DFT results

Crystal, Space group, Method, Result
monoclinic Ta2CuBa3O9, C2/m, r2SCAN+U, site-averaged Cu spin moment (incl. induced contributions) 1 μB
monoclinic Sc6Te3SeS2, C2/m, DFT-HSE06, calculated E_gap 0.00 eV
orthorhombic CdK2I2Br2, Ama2, r2SCAN+rVV10, ⟨V_Bader⟩(K) 22.7 Å^3; ⟨V_Bader⟩(Cd) 21.0 Å^3; ⟨V_Bader⟩(I) 52.6 Å^3; ⟨V_Bader⟩(Br) 40.9 Å^3
monoclinic AuLa4PS2, P2/m, r2SCAN+rVV10, total DOS at the Fermi energy calculated with SOC 0.67 per eV per atom
orthorhombic Mo8V3Ta, Cmmm, DFT-r2SCAN, absorption cross section per unit volume of a small sphere in water from 400 to 700 nm 9.9 μm²/μm³; absorption cross section per unit volume of a small sphere in water from 700 to 1350 nm 3.6 μm²/μm³
tetragonal RhFe6Si, P4/mmm, DFT-r2SCAN, "bare plasma frequency ω_pl 5.04 eV; v_F,rms 4.05 ×10⁵ m/s; interconnect figure of merit ρλ 10.5 ×10⁻¹⁶ Ω m²; smallest intraband plasma frequency 4.86 eV; largest intraband plasma frequency 5.37 eV; ρλ product along the best axis 9.74 ×10⁻¹⁶ Ω m²"
tetragonal AlCuAc2O6, P4/mmm, DFT-r2SCAN, Al NQCC (absolute value) 0.933 MHz; highest-frequency Al NQR line 0.280 MHz; EFG tensor eigenvalue V_zz for Ac 0.073 ×10²¹ V/m²; electric field gradient asymmetry η at the actinium nucleus 0.00
orthorhombic Cu3MgSi2, Immm, DFT-r2SCAN, absorption cross section per unit volume of a small sphere in water from 400 to 700 nm 16 μm²/μm³; absorption cross section per unit volume of a small sphere in water from 700 to 1350 nm 5.1 μm²/μm³